First-principles data

formula  space group  system  method  Si-site substitutional solution enthalpy of Sn [eV]  enthalpy of solution of Sn substituting for Si at the solubility limit [eV]  Sn_Si defect relaxation volume ΔV_rel [Å3]
CoOs3Si4  Im-3m  dilute limit of Sn doping  DFT-r2SCAN  1.77  1.77  9.2